Simulation summary

BaTa₂Se₃S₃ (Cm); DFT-LDA (remark: doubtful: it includes the strain energy of another functional's geometry); energy of mixing from BaTa2S6 and BaTa2Se6 in the C2/m structure: -17.54 meV/atom